Relaxed structures from a DFT study of one HCl molecule on free-standing monolayer h-BN with a triangular 16-atom hole (ten B and six N) whose 12 rim atoms are replaced by O; the relaxed defect's two sides differ

They can include metastable forms, forms that only their symmetry keeps from distorting, and reference structures, such as a clean host or a free molecule. Many lattices were held, and may come from another functional. Learned potentials proposed many of the starting structures, and made any amorphous part.

A sheet (54 B, 1 Cl, 1 H, 46 N and 12 O atoms), relaxed in r2SCAN+rVV10:
114
Lattice="19.9864 0 0 -9.9932 17.3087 0 0 0 14" pbc="T T F"
O 5.029 1.328 5.632
O 14.964 1.328 5.65
B 6.195 2.098 5.648
N 6.164 3.559 5.642
O 3.664 3.69 5.642
B 7.449 4.301 5.646
B 9.998 4.323 5.647
N 7.483 5.757 5.647
N 9.998 5.772 5.64
B 8.743 6.497 5.644
B 11.252 6.497 5.646
N 8.753 7.957 5.646
N 11.242 7.958 5.648
B 9.997 8.716 5.644
N 9.997 10.198 5.641
O 8.632 12.295 5.64
O 11.362 12.296 5.638
O -7.408 14.408 5.647
O -6.182 16.529 5.643
B 9.998 0.001 5.739
N 7.48 1.431 5.673
N 9.997 1.445 5.694
N 12.514 1.431 5.685
B 13.804 2.097 5.661
B 8.736 2.159 5.672
B 11.259 2.159 5.677
N 8.727 3.602 5.65
N 11.268 3.602 5.653
N 13.83 3.559 5.652
O -1.22 3.69 5.665
O 1.23 3.69 5.658
O 16.329 3.692 5.655
B 0.003 4.348 5.691
B 4.915 4.315 5.65
B 12.547 4.3 5.652
B 15.083 4.312 5.662
B -2.446 4.351 5.683
B 2.449 4.357 5.672
N -2.475 5.792 5.73
N 0.004 5.791 5.747
N 2.483 5.793 5.716
N 4.979 5.763 5.671
N 12.512 5.757 5.653
N 15.015 5.763 5.685
B -3.732 6.499 5.725
B 3.74 6.5 5.713
B 6.238 6.486 5.667
B 13.758 6.486 5.676
N 6.249 7.935 5.686
N 13.745 7.936 5.693
B -4.992 8.657 5.736
B 5 8.657 5.731
B 7.499 8.672 5.668
B 12.496 8.672 5.672
N 7.496 10.122 5.675
N 12.498 10.122 5.677
B -6.231 10.827 5.718
B 6.239 10.827 5.717
B 8.718 10.906 5.65
B 11.276 10.906 5.65
N -6.215 12.27 5.72
N 6.222 12.269 5.72
B -7.448 13.015 5.667
B 7.455 13.015 5.67
N -4.976 14.417 5.741
N 4.983 14.416 5.745
O 7.415 14.407 5.652
B -6.226 15.137 5.678
B 6.233 15.138 5.683
O 6.191 16.527 5.655
N -3.734 16.563 5.717
N 3.743 16.563 5.728
B -4.995 17.252 5.664
B -2.494 17.298 5.717
B 2.503 17.298 5.726
B 5.005 17.258 5.677
B -1.237 6.516 5.764
B 1.245 6.517 5.758
N -3.741 7.939 5.759
N 3.749 7.939 5.751
N -1.243 7.95 5.805
N 1.25 7.951 5.802
B -2.494 8.662 5.8
B 0.004 8.669 5.824
B 2.501 8.663 5.795
N -4.988 10.099 5.755
N -2.492 10.101 5.826
N 2.5 10.1 5.824
N 4.996 10.099 5.753
B -3.739 10.818 5.798
B -1.244 10.821 5.849
B 1.252 10.821 5.849
B 3.746 10.818 5.797
N -3.729 12.258 5.804
N 3.737 12.257 5.804
B -4.969 12.979 5.758
B -2.484 12.978 5.826
B 2.491 12.978 5.827
B 4.977 12.979 5.759
N -2.483 14.416 5.806
N 0.004 14.423 5.83
N 2.49 14.416 5.808
B -3.727 15.129 5.758
B -1.241 15.144 5.801
B 1.248 15.144 5.803
B 3.735 15.129 5.763
N -1.243 16.586 5.758
N 1.251 16.586 5.761
N 0.004 10.105 5.853
N -1.24 12.26 5.855
N 1.248 12.26 5.855
B 0.004 12.982 5.852
H 3.53 2.046 7.096
Cl 3.351 1.928 8.368

A sheet (54 B, 1 Cl, 1 H, 46 N and 12 O atoms), relaxed in r2SCAN+rVV10:
114
Lattice="19.9864 0 0 -9.9932 17.3087 0 0 0 14" pbc="T T F"
Cl 9.874 13.465 5.537
H 10.001 13.261 6.805
O 5.013 1.362 8.243
O 11.344 12.331 8.245
O -7.425 14.439 8.247
O -6.2 16.561 8.245
B 7.482 0.023 8.321
B 9.981 0.035 8.349
B 12.48 0.023 8.349
O 14.949 1.362 8.299
N 7.464 1.465 8.286
N 9.981 1.478 8.31
N 12.498 1.465 8.312
B 6.174 2.131 8.261
B 13.788 2.13 8.296
B 8.719 2.192 8.287
B 11.243 2.192 8.299
N 6.147 3.592 8.259
N 8.71 3.635 8.269
N 11.251 3.635 8.278
N 13.814 3.592 8.282
O -1.237 3.724 8.281
O 1.211 3.724 8.278
O 3.649 3.725 8.265
O 16.312 3.725 8.276
B 4.894 4.346 8.272
B 7.431 4.333 8.265
B 12.53 4.333 8.279
B 15.067 4.346 8.287
B -2.462 4.385 8.3
B -0.013 4.382 8.306
B 2.437 4.385 8.293
B 9.981 4.356 8.27
N -2.492 5.826 8.345
N 2.466 5.826 8.339
N 4.963 5.796 8.297
N 7.466 5.79 8.272
N 9.981 5.805 8.267
N 12.495 5.79 8.279
N 14.998 5.796 8.307
B -3.749 6.533 8.343
B 3.723 6.533 8.336
B 6.22 6.519 8.294
B 8.726 6.529 8.271
B 11.235 6.529 8.273
B 13.741 6.519 8.3
N 6.233 7.969 8.317
N 8.736 7.991 8.28
N 11.225 7.991 8.276
N 13.728 7.969 8.315
B 7.482 8.704 8.305
B 9.98 8.747 8.276
B 12.479 8.704 8.296
N 7.48 10.155 8.323
N 9.98 10.232 8.278
N 12.481 10.156 8.299
B -6.247 10.86 8.332
B 8.7 10.936 8.305
B 11.26 10.935 8.272
N -6.231 12.302 8.329
O 8.618 12.33 8.321
B -7.457 13.05 8.272
B 7.434 13.049 8.337
N -4.992 14.45 8.333
O 7.401 14.439 8.329
B -6.241 15.173 8.272
B 6.217 15.172 8.341
N -3.752 16.596 8.315
O 6.176 16.561 8.319
B -5.014 17.292 8.266
B 4.99 17.292 8.325
N -0.013 5.825 8.36
B -1.254 6.549 8.377
B 1.229 6.549 8.374
N -3.758 7.973 8.374
N -1.26 7.984 8.417
N 1.234 7.984 8.415
N 3.732 7.973 8.372
B -5.008 8.69 8.353
B -2.511 8.696 8.411
B -0.013 8.702 8.434
B 2.485 8.696 8.411
B 4.983 8.69 8.358
N -5.005 10.133 8.368
N -2.509 10.134 8.433
N 2.483 10.134 8.438
N 4.979 10.132 8.382
B -3.755 10.852 8.405
B 3.729 10.851 8.418
B 6.221 10.86 8.358
N -3.746 12.291 8.405
N 3.72 12.291 8.426
N 6.206 12.302 8.369
B -4.984 13.013 8.358
B -2.5 13.012 8.424
B 2.475 13.011 8.441
B 4.96 13.013 8.395
N 2.474 14.45 8.423
N 4.968 14.45 8.383
N -2.499 14.45 8.401
N -0.013 14.457 8.433
B -3.744 15.163 8.351
B -1.257 15.178 8.401
B 1.232 15.178 8.413
B 3.719 15.163 8.391
N -1.26 16.619 8.361
N 1.235 16.619 8.374
N 3.727 16.596 8.36
N -0.013 10.138 8.46
B -1.261 10.855 8.454
B 1.235 10.855 8.457
N -1.257 12.294 8.456
N 1.231 12.293 8.463
B -0.013 13.016 8.455
